{"formula": "TaO2(OH)", "sg": "P1", "xc": "DFT-r2SCAN", "m*_h (14° off [1−11]) [mₑ]": 2.0, "m*_h (19° off [011]) [mₑ]": 2.7, "m*_h (5° off [110]) [mₑ]": 8.2}
{"formula": "orthorhombic Na2HoWO8P", "sg": "Ibca, no. 73", "xc": "DFT-r2SCAN", "hole effective mass along b [mₑ]": 9.2, "a-axis hole effective mass [mₑ]": 10, "m_h* (∥ c) [mₑ]": 25}
{"formula": "monoclinic ScCo2RbCl8", "sg": "C2/m, no. 12", "xc": "r²SCAN+U+rVV10", "hole mass 20° off the bc-plane normal [mₑ]": 7.7, "hole effective mass along b [mₑ]": 10, "m* of holes at 20° from the c-axis [mₑ]": 29}
{"formula": "triclinic C11H15NO3", "sg": "P-1, no. 2", "xc": "r²SCAN+rVV10", "m*_h (3° off [01−1]) [mₑ]": 1.5, "m*_h (15° off [110]) [mₑ]": 15, "hole mass 29° off the bc-plane normal [mₑ]": 26}
{"formula": "monoclinic HfLi2K2S4", "sg": "C2/m, no. 12", "xc": "DFT-r2SCAN", "hole effective mass along b [mₑ]": 0.39, "m_h at 2° to [100] [mₑ]": 1.6}
{"formula": "monoclinic AmFr2Cl8", "sg": "C2/m, no. 12", "xc": "r²SCAN+rVV10", "hole mass 19° off the bc-plane normal [mₑ]": 0.82}
{"formula": "Rb2Sn(IO3)6", "sg": "R-3", "xc": "DFT-r2SCAN", "hole effective mass m_h* in the (001) plane [mₑ]": 9.4, "m_h* (∥ c) [mₑ]": 9.4}
{"formula": "monoclinic PuNa3Sb2Te6", "sg": "C2/m, no. 12", "xc": "r²SCAN+rVV10", "hole effective mass along b [mₑ]": 0.29, "hole mass 3° off the bc-plane normal [mₑ]": 0.70, "m* of holes at 3° from the c-axis [mₑ]": 2.8}
{"formula": "Na2CdGeSe4", "sg": "C2", "xc": "r²SCAN+rVV10", "m_h at 17° to [100] [mₑ]": 1.1, "hole effective mass along b [mₑ]": 1.6, "hole effective mass at 17° from the c* axis [mₑ]": 2.1}
{"formula": "Ca3CuRhO6", "sg": "C2/c", "xc": "DFT-r2SCAN", "hole mass 42° off the bc-plane normal [mₑ]": 3.6, "hole effective mass along b [mₑ]": 3.9, "m* of holes at 42° from the c-axis [mₑ]": 11}
{"formula": "NH5VSe2O7", "sg": "P21/m", "xc": "r²SCAN+U", "m* of holes at 6° from the c-axis [mₑ]": 7.2, "hole effective mass along b [mₑ]": 17, "hole mass 6° off the bc-plane normal [mₑ]": 22}
{"formula": "orthorhombic NpCa2O5", "sg": "Cmcm, no. 63", "xc": "DFT-r2SCAN", "a-axis hole effective mass [mₑ]": 12}
{"formula": "triclinic C4H14N2O16Se6Zn2", "sg": "P-1, no. 2", "xc": "r²SCAN+rVV10", "effective mass of holes at 6° to the b-axis [mₑ]": 3.2, "hole mass 18° off the bc-plane normal [mₑ]": 8.8}
{"formula": "trigonal IrNaKF6", "sg": "P312, no. 149", "xc": "DFT-r2SCAN", "hole effective mass m_h* in the (001) plane [mₑ]": 42, "m_h* (∥ c) [mₑ]": 33}
{"formula": "Ba6Ca6Mg(CO3)13", "sg": "R3", "xc": "DFT-r2SCAN", "hole effective mass m_h* in the (001) plane [mₑ]": 14}
{"formula": "triclinic GaI2Cl", "sg": "P-1, no. 2", "xc": "r²SCAN+rVV10", "hole effective mass at 12° from the c* axis [mₑ]": 2.0, "effective mass of holes at 12° to the b-axis [mₑ]": 3.3, "hole mass 14° off the bc-plane normal [mₑ]": 8.9}
{"formula": "rhombohedral Ca2TlNaBr6", "sg": "R3, no. 146", "xc": "r²SCAN+rVV10", "hole effective mass m_h* in the (001) plane [mₑ]": 3.3, "m_h* (∥ c) [mₑ]": 5.0}
{"formula": "monoclinic ordered Na0.5Li0.5PrTe2", "sg": "P2/m, no. 10", "xc": "r²SCAN+rVV10", "effective mass of holes normal to the (100) plane [mₑ]": 0.30, "m_h* (∥ c) [mₑ]": 1.5, "hole effective mass along b [mₑ]": 1.5}
{"formula": "MgMn3Cl8", "sg": "R-3m", "xc": "r²SCAN+U+rVV10", "hole effective mass m_h* in the (001) plane [mₑ]": 2.7}
{"formula": "C7H11N3O3", "sg": "P-1", "xc": "r²SCAN+rVV10", "m*_h (14° off [110]) [mₑ]": 8.5, "m*_h (4° off [1−10]) [mₑ]": 18, "hole effective mass at 6° from the c* axis [mₑ]": 46}
{"formula": "tetragonal YGe2NbO8", "sg": "I-4m2, no. 119", "xc": "DFT-r2SCAN", "hole effective mass m_h* in the (001) plane [mₑ]": 2.7, "m_h* (∥ c) [mₑ]": 4.8}
{"formula": "monoclinic InCl5", "sg": "P2/m, no. 10", "xc": "r²SCAN+rVV10", "m_h at 20° to [100] [mₑ]": 6.2, "hole effective mass at 20° from the c* axis [mₑ]": 13, "hole effective mass along b [mₑ]": 44}
{"formula": "triclinic Ga4Sr3O9", "sg": "P-1, no. 2", "xc": "DFT-r2SCAN", "effective mass of holes at 43° to the ac-plane normal [mₑ]": 7.8, "effective mass of holes at 44° to the b-axis [mₑ]": 26, "m_h at 17° to [100] [mₑ]": 32}
{"formula": "monoclinic C7H5Cl2O2Re", "sg": "P2_1/m, no. 11", "xc": "r²SCAN+rVV10", "m_h* (∥ c) [mₑ]": 1.9, "hole effective mass along b [mₑ]": 17}
{"formula": "monoclinic WCs2BrF6", "sg": "C2/m, no. 12", "xc": "r²SCAN+U", "m_h* (∥ c) [mₑ]": 5.1, "hole effective mass along b [mₑ]": 11}
{"formula": "monoclinic AlPO4", "sg": "C2, no. 5", "xc": "DFT-r2SCAN", "hole mass 5° off the bc-plane normal [mₑ]": 13, "hole effective mass along b [mₑ]": 22, "m* of holes at 5° from the c-axis [mₑ]": 31}
{"formula": "rhombohedral MgTeF6", "sg": "R-3, no. 148", "xc": "DFT-r2SCAN", "hole effective mass m_h* in the (001) plane [mₑ]": 18, "m_h* (∥ c) [mₑ]": 2.9}
{"formula": "BiMgIO6", "sg": "P312", "xc": "DFT-r2SCAN", "hole effective mass m_h* in the (001) plane [mₑ]": 0.83, "m_h* (∥ c) [mₑ]": 0.56}
{"formula": "Ag2HgGeTe3Se", "sg": "Cm", "xc": "r²SCAN+rVV10", "hole effective mass along b [mₑ]": 0.18, "hole effective mass at 5° from the c* axis [mₑ]": 0.47, "m_h at 5° to [100] [mₑ]": 1.6}
{"formula": "monoclinic TmTb2Li3Se6", "sg": "C2/m, no. 12", "xc": "DFT-r2SCAN", "hole effective mass perpendicular to the ab plane [mₑ]": 0.35, "a-axis hole effective mass [mₑ]": 1.8, "hole effective mass along b [mₑ]": 1.9}
{"formula": "rhombohedral ZrCe4O10", "sg": "R-3m, no. 166", "xc": "DFT-r2SCAN", "hole effective mass m_h* in the (001) plane [mₑ]": 2.0}
{"formula": "orthorhombic ZrK2H6", "sg": "Ama2, no. 40", "xc": "DFT-r2SCAN", "a-axis hole effective mass [mₑ]": 1.2, "hole effective mass along b [mₑ]": 1.6, "m_h* (∥ c) [mₑ]": 5.8}